With ωB97M-V//ωB97X-D3(BJ), we obtain for gaseous RuF(CO) (name: carbonylfluororuthenium) a GS spin multiplicity of 4.
Calculations on a substitutional Ta impurity in hexagonal Zr (zirconium) (P6₃/mmc) with optB86b-vdW on r2SCAN geometries (remark: not checked against measurements) yield a dissolution energy of Ta, referenced to bulk Ta of 0.64 eV.
Calculations on a free-standing (110) slab of polar orthorhombic (Pca21) ZrO₂ with 8 cation layers (polar axis along c, 1 O replaced by NH on each surface per 37 Å² cell) with r2SCAN on r2SCAN+rVV10 geometries (remark: not checked against measurements; sensitive to the arrangement of H) yield a vacuum-level difference ΔE_vac between the two sides (absolute value) of 0.01 eV.
With DD-r2SCAN, we obtain for a Ru atom occupying a Ga lattice site in GaN (gallium nitride) (minimum-energy configuration at every charge state) (remark: the spin is unsure; not checked against measurements) a ΔV_rel (q = -1, EF = EV) of 7.4 Å³, an Ω_rel for q = -1 with EF at the conduction-band minimum of 1.4 Å³, a sensitivity of the defect formation energy to biaxial tensile strain in the (001) plane, charge state -1, electron chemical potential at the VBM of -112 meV/%, a rate of change of the formation energy with uniaxial-stress tensile strain along [100], q = -1, Fermi energy at the valence band edge, lowest value over orientations of -38 meV/% and a formation energy change per unit tensile strain under [100] uniaxial stress, highest value over orientations, q = -1, EF at the valence band maximum of -38 meV/%.
With optB88-vdW//rev-vdW-DF2, we obtain for a cyclo[C(CH₂CH₃)(SiI₃)CHCHCHCH] adsorbate on CsCl-type RuSi(110), Ru/Si-terminated (remark: the same calculation in rev-vdW-DF2 missed its lab check) an Ead (negative = bound) of -1.47 eV and a ΔE_form (ref. CH₄(g), SiH₄(g), HI(g), H₂(g)) of 3.43 eV.
With r2SCAN+rVV10, we obtain for single copper adatom on suspended monolayer HfS₂ (1T polytype) without defects (remark: not checked against measurements; may not be converged) an energy barrier for passing through the monolayer from the landing site of 2.74 eV.
Calculations on the band of the Si-O stretch of OH bonded to Si (mixed with the motion of the slab's own bonds; the 2nd highest in wavenumber of 3 such; one mode per cell) at the reacting site after the step O-H* + Si(nPr)(OMe)3 → O-Si(nPr)(OMe)2* + MeOH on α-cristobalite SiO₂(101) surface with 4.9 single silanol groups per nm² (in-plane cell area of 1.6 nm²) with r2SCAN+rVV10 (remark: such values missed their lab check in r2SCAN+rVV10; the product may have lower forms) yield a harmonic frequency ω of 957 1/cm and a harmonic freq. (deuterated, H → D) of 957 1/cm.
Calculations on an N atom (in C10H24MoN3; bonded to 2 C and Mo, and to Hf of the surface) of the adsorbed product of the step O-H* + Mo(NtBu)2(NMe2)2 → O-Mo(NtBu)2(NMe2)* + HNMe2 on HfO₂(1̄11) (monoclinic, hydroxylated, 2.3 terminal OH nm⁻² + 2.3 bridging OH nm⁻²) (0.76 nm⁻² coverage) with HSE06 ΔSCF on r2SCAN+rVV10 geometries (remark: not checked against measurements; the product may have lower forms) yield a core-level N 1s binding-energy shift (relative to N bonded to 2 C and Mo in gaseous Mo(NtBu)2(NMe2)2) of 0.29 eV.
Calculations on a Zn atom (bonded to 4 O at 1.83 to 2.03 Å) in a-Ga-Zn-O (cation ratio Ga:Zn = 1:5) (sample 2, generated by quenching, no defect introduced) with r2SCAN (remark: such values missed their lab check; a learned potential made the glass; the sign means little, as η is near 1) yield a ⁶⁷Zn quadrupolar coupling constant C_Q of -25.7 MHz and an electric-field-gradient (EFG) asymmetry η of 0.91.
With r2SCAN+rVV10//rev-vdW-DF2, we obtain for adsorbed CH₂NCH on Si-terminated CoSi₂(111) (remark: the same calculation in rev-vdW-DF2 missed its lab check) an E_form (ref. CH₄(g), NH₃(g), H₂(g)) of 3.09 eV.
Calculations on a neutral N atom interacting with a neutral I atom in vacuum (lowest-energy electronic solution found, head-on encounter, energy as ECM) with scalar-relativistic PBE0 (remark: not checked against measurements) yield a minimum interatomic separation R_min in a collision at 1 eV of 1.556 Å, a minimum interatomic separation R_min in a collision at 3 eV of 1.486 Å, a minimum interatomic separation R_min in a collision at 10 eV of 1.345 Å, a minimum interatomic separation R_min in a collision at 30 eV of 1.163 Å, a minimum interatomic separation R_min in a collision at 100 eV of 0.921 Å and a minimum interatomic separation R_min in a collision at 300 eV of 0.676 Å.
Calculations on MoCl5 adsorbed on a full inhibitor layer of aniline (bound by aniline → C6H6N* + ½ H2; 2.0 per nm²) on bare Co(0001) (1.47 nm² cell) with r2SCAN+rVV10 (remark: the inhibitors move aside, over an unknown barrier) yield a shortest Cl–Co distance between the molecule and the surface (Cl in the molecule, Co in the surface) of 2.38 Å, a shortest distance from the molecule's Mo to an inhibitor's N of 2.22 Å, a height of the precursor's Mo relative to the undisturbed layer's topmost non-H atom of 1.3 Å and a q_Bader of the adsorbed molecule of -1.28 e.
Calculations on a Zn atom (bonded to 4 O; to 5 O without the defect; 2.63 Å from the defect) at an O vacancy (charge +2; the missing O was bonded to 1 In, 1 Ga and 2 Zn; nearest metals Zn at 2.6 Å, Zn at 2.9 Å, Ga at 3.1 Å, In at 3.1 Å and In at 3.4 Å) in amorphous indium gallium zinc oxide with an atomic ratio of In:Ga:Zn = 3:1:2 with LAK on r2SCAN geometries (remark: such values missed their lab check; a learned potential made the glass; includes a lasting rearrangement of the glass) yield a ⁶⁷Zn quadrupolar coupling constant C_Q of 15.5 MHz.
Calculations on an H atom (neighbours In at 1.88 Å (which has 5 O), In at 1.89 Å (4 O); nearest O at 2.45 and 2.60 Å) at an O vacancy holding one H (charge -1; as H on metal; the missing O was bonded to 3 In and 1 Ga; nearest metals Ga at 1.6 Å, In at 2.2 Å, In at 2.4 Å, In at 2.5 Å and Ga at 3.4 Å) in amorphous indium gallium zinc oxide with an atomic ratio of In:Ga:Zn = 2:1:2 with LAK on r2SCAN geometries (remark: such values missed their lab check, which had only other elements; a learned potential made the glass; the structure isn't a minimum in HSE06; it may ionize in a larger cell; metals trap two of the electrons, and in HSE06 such forms are almost never as stable as charge +1) yield a ²H quadrupolar coupling constant (C_Q) of 0.076 MHz and an electric-field-gradient (EFG) asymmetry η of 0.12.
With PBE0-D3(BJ), we obtain for gaseous [InMeCl2]2 an In-C bond length (central atom to ligand) of 2.123 Å, a shortest In-Cl distance, centre to ligand of 2.319 Å, a longest center-to-ligand In-Cl distance of 2.551 Å, an IAO atomic charge at the In centre of 0.94 e, an atoms-in-molecules (AIM) charge of the central In atom of 1.48 e and a M–M distance, where M is the central atom of 3.582 Å.
Calculations on Si dangling bond with two Si and one O back bonds near the Si(001)/Al₂O₃ interface (0.6 Å into the Si from interface 1, the upper (001) face of Si against Al2O3, total charge 0, reaction: Si-H + H2O → Si-OH + H2) with r2SCAN + transition-state theory with a kT/h prefactor (remark: one path at one site in one model; not checked against measurements) yield a decadic logarithm of the forward rate constant in 1/s, corrected for zero-point energy, at 125 °C of -2.7, a decadic logarithm of the forward rate constant in 1/s, corrected for zero-point energy, at 400 °C of 3.9, a log10 kr (s⁻¹, ZPE-corrected, T = 125 °C) of -4.2 and a log10 kr (s⁻¹, ZPE-corrected, T = 400 °C) of 3.0.
With DD-PBE0 on HSE06 geometries, we obtain for a Zn–Zn defect pair (Zn_Ga–Zn_Ga) in monoclinic InGaZnO₄ (IGZO) (P2/m) (Ga and Zn ordered in rows, charge 0, spin 1, about C2h symmetry, nucleus: In with 6 O at 2.15 to 2.21 Å, 4.62 Å from the atom with the most spin, mean of 4 alike) (remark: the isotropic part lacks core polarization) an A_iso(¹¹⁵In) of -6.49 MHz and an anisotropic ¹¹⁵In hyperfine interaction constant b (A∥ = a + 2b) of 0.23 MHz.
With PBEsol on HSE06 geometries, we obtain for the model's 39 Si atoms bonded to four O in the amorphous SiO2 in a stack of (001)-oriented monoclinic HfO₂ on amorphous SiO₂ (remark: atoms' shifts narrowly missed their lab check; one small model of the interface; the frozen core made Si's shifts 12% too large in test molecules) a mean Si 2p chemical shift (initial state) from the average binding energy in the bulk-like region of the amorphous SiO₂ of -0.05 eV, a lower end of the range of initial-state Si 2p binding energy shifts from the average line inside the amorphous SiO₂ of -0.61 eV and a max initial-state ΔEB(Si 2p) relative to the average EB inside the amorphous SiO₂ of 0.49 eV.
Calculations on S at a vacancy trap site in cubic Mo (molybdenum) (Im3̄m) with r2SCAN+rVV10 on rescaled r2SCAN geometries (remark: not checked against measurements) yield a common logarithm of the vacancy content per matrix atom that puts half of the S in S–vacancy complexes at 100 °C of -81.2, a common logarithm of the vacancy content per matrix atom that puts half of the S in S–vacancy complexes at 400 °C of -45.7 and a common logarithm of the vacancy content per matrix atom that puts half of the S in S–vacancy complexes at 800 °C of -29.3.
Calculations on the aqueous [Cu(C₃H₃O₄)(H₂O)₂] complex (distorted T-shaped, singlet, ligand bound by 1 carboxyl O, protonated at carboxyl O; ligand, in any protonation state: malonate) with B3LYP-D4/C-PCM with no outer waters yield a Cu–O(carboxyl) bond length of 1.924 Å, a shortest copper–water bond length of 1.969 Å and a longest Cu–O(aqua) distance of 2.347 Å.
With PBEsol on HSE06 geometries, we obtain for an O vacancy with added N (charge +1; 5.2 Å into the amorphous Al2O3 from the interface; nearest its centre are N at 0.0 Å, O at 1.5 Å and Al at 1.9 Å) in a stack of amorphous Al₂O₃ film on amorphous In₃GaZn₂O₈ (remark: atoms' shifts narrowly missed their lab check; one small model of the interface; includes a wider rearrangement of the stack) a defect-induced initial-state ΔEB(Al 2p) for one atom at a distance of 2.7 Å from the defect center of 0.45 eV, a defect-induced initial-state ΔEB(O 1s) for one atom at a distance of 2.8 Å from the defect center of 0.09 eV, a defect-induced initial-state ΔEB(O 1s) for one atom at a distance of 2.9 Å from the defect center of 0.73 eV, an initial-state O 1s BE shift due to the defect for the atom with the lower of 2 distinct values 3.0 Å from its center of 0.36 eV, an initial-state ΔBE(O 1s) due to the defect (single atom, higher ΔBE of 2 site types 3.0 Å from defect center) of 0.66 eV and a defect-induced initial-state ΔEB(O 1s) for one atom at a distance of 3.1 Å from the defect center of 0.19 eV.
With transition-state theory on optB88-vdW//r2SCAN+rVV10, we obtain for trimethoxy(phenyl)silane adsorbed on amorphous Al₂O₃ surface with an OH density of 7.2 nm⁻² (A = 2.22 nm² per cell) (remark: not checked against measurements; one patch of a glass that a learned potential made; the slab has a lower form) an activation energy of non-dissociative desorption at 250 °C (Arrhenius) of 1.70 eV, a common logarithm of k_des in s⁻¹ for the molecularly adsorbed species leaving intact at 150 °C of 0.6, a common logarithm of k_des in s⁻¹ for the molecularly adsorbed species leaving intact at 250 °C of 4.5, a common logarithm of k_des in s⁻¹ for the molecularly adsorbed species leaving intact at 350 °C of 7.1 and a common logarithm of k_des in s⁻¹ for the molecularly adsorbed species leaving intact at 450 °C of 9.0.
Calculations on a Si atom (bonded to N and 3 C; one of 2 alike) of intact adsorbed SiMe3(NHSiMe3) on bare RuAl(110) (coverage 1.00 per nm²) with RPBE ΔSCF on r2SCAN+rVV10 geometries (remark: not checked against measurements; at best metastable, as a reacted form is lower; the hole is probably overscreened in this small cell) yield a core-level Si 2p3/2 binding-energy shift (relative to Si bonded to N and 3 C in gaseous SiMe3(NHSiMe3), after adding the adsorbate-free surface's work function) of -0.50 eV.
Calculations on an H atom (neighbours Ga at 2.06 Å (which has 4 O); nearest O at 2.21 and 2.46 Å; H at 2.20 Å) with the most spin in its sphere at an O vacancy holding two H (charge +1; as two H on metals; the missing O was bonded to 1 In and 3 Ga; nearest metals Ga at 2.1 Å, Ga at 2.3 Å, In at 2.3 Å, Ga at 2.9 Å and In at 3.6 Å) in a-In-Ga-O (cation ratio In:Ga = 1:5) with LAK on r2SCAN geometries (remark: a learned potential made the glass; the structure isn't a minimum in HSE06; this form is never the stable one in HSE06) yield a s-orbital spin population in the atom's PAW sphere of 0.315 electrons.